First-principles data

Ni1 P2, slab cut parallel to the (001) plane, thickness ~14 Å, As replacing the outermost P atoms; PBEsol; density of states within about 0.2 eV of the Fermi level 0.214 states/eV per atom
Cu1 S2 Sn1 (space group #99); rev-vdW-DF2; density of states within about 0.2 eV of the Fermi level 0.359 states/eV per atom; mean Fermi velocity 5.908 10⁵ m/s
CrTaTe4 (space group Pmn21), sheet, 2 layers; rev-vdW-DF2; density of states within about 0.2 eV of the Fermi level 0.327 states/eV per atom; spin polarisation near the Fermi level -30.94 %; largest spin moment on one atom 2.686 μB
bcc Fe (space group #229); PBE+rVV10L; density of states within about 0.2 eV of the Fermi level 0.972 states/eV per atom; mean Fermi velocity 3.956 10⁵ m/s; spin polarisation near the Fermi level 46.56 %; largest spin moment on one atom 2.168 μB [experimental value: ordered moment = 2.2 μB (bcc, for Fe, 0 K, neutron diffraction)]
(001)-oriented N3 Nb1 Ti2 surface (space group #139), 19.4 Å thick layer; revPBE; density of states within about 0.2 eV of the Fermi level 0.449 states/eV per atom
FeNiB2 (space group P21/m), (010) surface, 9.1 Å film; PBEsol (remark: doubtful); density of states within about 0.2 eV of the Fermi level 0.452 states/eV per atom
(110)-oriented Ag2 Al1 Mg1 surface (space group #225), 9.2 Å thick layer; PBE; density of states within about 0.2 eV of the Fermi level 0.349 states/eV per atom
(110)-oriented Cu1 Sn4 surface (space group #68), 5.6 Å thick layer; PBE+D3 (remark: doubtful); density of states within about 0.2 eV of the Fermi level 0.399 states/eV per atom
Mn1 Ni1 Se2 (space group #160), freestanding sheet, 2-layer slab; rev-vdW-DF2; density of states within about 0.2 eV of the Fermi level 0.526 states/eV per atom; spin polarisation near the Fermi level 47.57 %; largest spin moment on one atom 3.186 μB
CrSb2 (space group Pnnm), (010) surface, 6.9 Å film; PBEsol (remark: not the ground state); density of states within about 0.2 eV of the Fermi level 0.703 states/eV per atom; spin polarisation near the Fermi level 44.26 %; largest spin moment on one atom 3.432 μB
(0001)-oriented Ga3 Pt2 surface (space group #164), 10.5 Å thick layer; PBE (remark: doubtful); density of states within about 0.2 eV of the Fermi level 0.234 states/eV per atom
(001)-oriented Mo2 W1 surface (space group #69), 6.7 Å thick layer; PBEsol; density of states within about 0.2 eV of the Fermi level 0.940 states/eV per atom